Calculated properties

## low-density a-InGaZnO$_4$ (ρ = 5.24 g/cm³), O atom (bonded to 2 In, 1 Ga and 1 Zn; 2.97 Å from the defect) at an O vacancy holding two H (charge +2; as one H on metal and a hydroxyl; the missing O was bonded to 2 In and 2 Zn; nearest metals In at 2.0 Å, In at 2.2 Å, Zn at 2.2 Å, Zn at 2.3 Å and Ga at 3.4 Å)
r2SCAN meta-GGA results
remark: such values missed their lab check; a learned potential made the glass
quadrupole coupling C_Q of ¹⁷O: -2.30 MHz
field-gradient asymmetry η: 0.36

## non-crystalline In-Zn oxide of metal composition In:Zn = 1:3, O atom (bonded to 1 In and 4 Zn; 2.79 Å from the defect) at an O vacancy holding two H (charge 0; as two H on metals; the missing O was bonded to 1 In and 3 Zn; nearest metals Zn at 1.9 Å, Zn at 2.1 Å, Zn at 2.2 Å, In at 2.3 Å and Zn at 3.0 Å)
LAK on r2SCAN geometries results
remark: such values missed their lab check; a learned potential made the glass; the sign means little, as η is near 1
quadrupole coupling C_Q of ¹⁷O: 1.67 MHz

## In-Ga-Zn oxide (amorphous, 1:3:2 metal atomic ratio), O atom (bonded to 2 Ga and 1 Zn at 1.84 to 1.96 Å), no defects, quench #1
r2SCAN meta-GGA results
remark: such values missed their lab check; a learned potential made the glass; the sign means little, as η is near 1
quadrupole coupling C_Q of ¹⁷O: -2.49 MHz
field-gradient asymmetry η: 0.90

## In-Ga-Zn oxide (amorphous, 3:2:1 metal atomic ratio), O atom (bonded to 2 In and 1 Ga at 1.83 to 2.31 Å), no defects, quench #2
r2SCAN with semicore states results
remark: such values missed their lab check; a learned potential made the glass
quadrupole coupling C_Q of ¹⁷O: 4.46 MHz

## In-Ga-Zn oxide (amorphous, 2:2:1 metal atomic ratio), O atom (bonded to 2 In and 1 Zn at 1.92 to 2.08 Å), no defects, quench #4
r2SCAN with semicore states results
remark: such values missed their lab check; a learned potential made the glass
quadrupole coupling C_Q of ¹⁷O: 4.72 MHz

## non-crystalline Ga-Zn oxide of metal composition Ga:Zn = 2:1, O atom (bonded to 2 Ga and 1 Zn at 1.87 to 2.08 Å) (the lower in coupling of 2 such), no defects, quench #1
r2SCAN meta-GGA results
remark: such values missed their lab check; a learned potential made the glass
quadrupole coupling C_Q of ¹⁷O: 3.70 MHz
field-gradient asymmetry η: 0.86

## In-Ga-Zn oxide (amorphous, 3:1:2 metal atomic ratio), O atom (bonded to 2 In and 1 Ga at 1.86 to 2.13 Å), no defects, quench #5
LAK on r2SCAN geometries results
remark: such values missed their lab check; a learned potential made the glass
quadrupole coupling C_Q of ¹⁷O: 4.18 MHz

## amorphous In-Zn oxide (In:Zn = 1:1), O atom (bonded to 4 Zn; 2.92 Å from the defect) at interstitial H (charge +1; as a hydroxyl; nearest metals Zn at 2.5 Å, In at 2.6 Å, In at 2.6 Å, Zn at 2.6 Å and Zn at 2.9 Å)
r2SCAN meta-GGA results
remark: such values missed their lab check; a learned potential made the glass; includes a lasting rearrangement of the glass
quadrupole coupling C_Q of ¹⁷O: -1.31 MHz
field-gradient asymmetry η: 0.88